{"formula": "monoclinic V6SiC3", "sg": "P21/m, No. 11", "case": "v_V^0 (site 3 of 6), 40-atom cell, from the pure elements", "xc": "r²SCAN", "formation energy [eV]": 2.28}
{"formula": "monoclinic AgCu4Zn8", "sg": "C2/m, No. 12", "case": "Ag_Cu^0, 26-atom cell, from the pure elements", "xc": "HSE", "remark": "doubtful: it includes the strain energy of another functional's geometry", "formation energy [eV]": 0.75}
{"formula": "tetragonal MgSc2RuC", "sg": "P4/mmm, No. 123", "case": "V_Mg^0, 30-atom cell, from the pure elements", "xc": "HSE", "remark": "doubtful: it includes the strain energy of another functional's geometry", "formation energy [eV]": 1.43}
{"formula": "RbLuO2", "sg": "P63/mmc", "case": "neutral Cu interstitial, 32-atom cell, from the pure elements", "xc": "GGA-PBEsol", "formation energy [eV]": 5.16}
{"formula": "tetragonal Rh3Ni5", "sg": "I-4m2, No. 119", "case": "V_Rh^0 (next to 10 Ni and 2 Rh), 32-atom cell, Rh-rich", "xc": "GGA-PBEsol", "formation energy [eV]": 1.74}
{"formula": "trigonal ordered Ga0.25Al0.75As", "sg": "P3m1, No. 156", "case": "Al_As^0 (site 4 of 4), 32-atom cell, from the pure elements", "xc": "r²SCAN", "remark": "doubtful", "formation energy [eV]": 3.81}
{"formula": "tetragonal ordered Ta2W0.5Mo2.5", "sg": "P4/mmm, No. 123", "case": "V_Ta^0 (site 2 of 2), 40-atom cell, from the pure elements", "xc": "PET-OMAD-S (machine-learned potential)", "formation energy [eV]": 4.80}
{"formula": "tetragonal aluminum telluride", "sg": "I41md, No. 109", "case": "V_Te^0 (2-fold site), 40-atom cell, Te-rich", "xc": "HSE", "formation energy [eV]": 2.68}
{"formula": "tetragonal LaRhGa6", "sg": "P4/mmm, No. 123", "case": "V_Ga^0 (5-fold site), 32-atom cell, from the pure elements", "xc": "GGA-PBEsol", "formation energy [eV]": 1.06}
{"formula": "tetragonal Ti6RuCu5", "sg": "P4mm, No. 99", "case": "V_Cu^0 (site 3 of 5), 48-atom cell, from the pure elements", "xc": "GGA-PBEsol", "formation energy [eV]": 1.43}
{"formula": "hexagonal SrAu3Ag2", "sg": "P6/mmm, No. 191", "case": "V_Au^0, 36-atom cell, from the pure elements", "xc": "GGA-PBEsol", "remark": "doubtful", "formation energy [eV]": 1.15}
{"formula": "rhombohedral HfAs", "sg": "R3m, No. 160", "case": "V_As^0 (site 2 of 2), 28-atom cell, Hf-rich", "xc": "MACE-MPA-0 (machine-learned potential)", "formation energy [eV]": 1.05}
{"formula": "Ga8NP7", "sg": "R3", "case": "neutral Ga vacancy (site 4 of 4), 32-atom cell, from the pure elements", "xc": "HSE", "remark": "doubtful: it includes the strain energy of another functional's geometry", "formation energy [eV]": 4.79}
{"formula": "tetragonal Ca2CoNi3P4", "sg": "P-4m2, No. 115", "case": "V_Ca^0, 40-atom cell, from the pure elements", "xc": "SevenNet-0 (machine-learned potential)", "formation energy [eV]": 2.92}
{"formula": "Ba2Cu3BiO6", "sg": "P4/mmm", "case": "neutral Bi vacancy, 48-atom cell, from the pure elements", "xc": "MACE-MPA-0 (machine-learned potential)", "formation energy [eV]": 3.14}
{"formula": "monoclinic Ga5N2P3", "sg": "Cm, No. 8", "case": "V_Ga^0 (site 4 of 5), 30-atom cell, from the pure elements", "xc": "r²SCAN", "formation energy [eV]": 3.98}
{"formula": "trigonal Ga3AlN3P", "sg": "P3m1, No. 156", "case": "V_N^0 (site 2 of 6), 48-atom cell, from the pure elements", "xc": "PET-OMat-S (machine-learned potential)", "formation energy [eV]": 4.63}
{"formula": "CoPtSe4", "case": "neutral Se-on-Co antisite in a sheet, 36-atom cell, from the pure elements", "xc": "DFT-LDA", "remark": "doubtful: it includes the strain energy of another functional's geometry", "formation energy [eV]": 0.93}
{"formula": "CaPd7", "sg": "Fm-3m", "case": "neutral Ca vacancy, 32-atom cell, Pd-rich", "xc": "PET-MAD-S 1.6 (machine-learned potential)", "formation energy [eV]": 1.24}
{"formula": "rhombohedral VMoF6", "sg": "R-3, No. 148", "case": "v_V^0, 32-atom cell, from the pure elements", "xc": "r²SCAN+rVV10", "formation energy [eV]": 5.42}
{"formula": "tetragonal Sc3Pd12Sn", "sg": "P4/mmm, No. 123", "case": "V_Pd^0 (site 3 of 5), 32-atom cell, from the pure elements", "xc": "r²SCAN", "formation energy [eV]": 1.91}
{"formula": "triclinic ordered In0.125Ga0.75Al0.125P", "sg": "P1, No. 1", "case": "Al_Ga^0 (site 5 of 6), 32-atom cell, from the pure elements", "xc": "GGA-PBEsol", "formation energy [eV]": -0.07}
{"formula": "trigonal ordered In0.5Al0.5P0.5Sb0.5", "sg": "P3m1, No. 156", "case": "V_In^0, 36-atom cell, from the pure elements", "xc": "r²SCAN+SOC", "remark": "doubtful: it includes the strain energy of another functional's geometry", "formation energy [eV]": 1.01}
{"formula": "Ga4TeS3", "sg": "P3m1", "case": "neutral Te-on-S antisite (site 1 of 3), 32-atom cell, from the pure elements", "xc": "DFT-LDA", "remark": "doubtful: it includes the strain energy of another functional's geometry", "formation energy [eV]": 0.78}